Calculated properties

| crystal | symmetry | case | functional | remark | result |
|---|---|---|---|---|---|
| alpha-quartz silicon dioxide | - | (As_{Si} + F_{i}) complex, charge -1, spin 1/2, about C1 symmetry, nucleus: O with 1 Si at 1.60 Å and 1 As at 1.86 Å, 1.86 Å from the atom with the most spin | PBEsol on HSE06 geometries | this charge is never the stable one | isotropic ¹⁷O HFCC -76.5 MHz; anisotropic ¹⁷O hyperfine coupling constant b (A∥ = a + 2b) -21.0 MHz; e²qQ/h for ¹⁷O -5.84 MHz; Voronoi spin population of the atom 0.133 electrons |
| alpha-aluminum oxide | - | (O_{i} + O_{i}) complex, charge +1, spin 1/2, about C1 symmetry, nucleus: O with 4 Al at 1.84 to 2.05 Å, 2.25 Å from the atom with the most spin | HSE | - | isotropic ¹⁷O HFCC -25.5 MHz; anisotropic ¹⁷O hyperfine coupling constant b (A∥ = a + 2b) -16.4 MHz; e²qQ/h for ¹⁷O 2.01 MHz; η_Q 0.21; Voronoi spin population of the atom 0.091 electrons; s contribution to the site's PAW-sphere spin magnetisation 0.004 electrons |
| m-hafnia | - | Ti_{Hf} defect, charge -1, spin 1/2, about C1 symmetry, nucleus: O with 2 Hf at 2.00 to 2.09 Å and 1 Ti at 2.05 Å, 2.05 Å from the atom with the most spin | HSE | - | isotropic ¹⁷O HFCC 4.37 MHz; anisotropic ¹⁷O hyperfine coupling constant b (A∥ = a + 2b) -2.17 MHz; e²qQ/h for ¹⁷O 0.94 MHz; η_Q 0.75; Voronoi spin population of the atom 0.017 electrons; s contribution to the site's PAW-sphere spin magnetisation -0.001 electrons |
| InGaZnO4 (IGZO) | #10 | Cr_{Ga} defect, Ga and Zn ordered in rows, charge +1, spin 1, about Cs symmetry, nucleus: O with 1 Cr at 1.75 Å and 2 Zn at 2.04 Å, 1.75 Å from the atom with the most spin | DD-PBE0 on HSE06 geometries | - | isotropic ¹⁷O HFCC 2.04 MHz; anisotropic ¹⁷O hyperfine coupling constant b (A∥ = a + 2b) -7.09 MHz; e²qQ/h for ¹⁷O 5.52 MHz; Voronoi spin population of the atom -0.003 electrons |